DFT results

When AlB2-type zirconium diboride (space group #191) is calculated with HSE12+SOC, the lowest optical phonon at the zone centre (negative if imaginary) is 475.4 cm⁻¹.
When orthorhombic Zr4PtCu (space group #65) is calculated with r2SCAN meta-GGA, the lattice constant a is 4.640 Å, the lattice constant b is 11.00 Å, the lattice constant c is 4.639 Å, the density is 8.744 g/cm³ and the mean distance to the nearest neighbour is 2.876 Å.